PBEsol predicts that the (100) surface plane of AlFe2LaO6 (space group Imm2) (d_slab = 11.1 Å) (remark: doubtful) has a surface formation energy of 1.01 J m⁻².